Calculations on CsTmHgS₃ in Cmcm with HSE06 (remark: 4f levels left out) yield a calculated bandgap of 3.06 eV.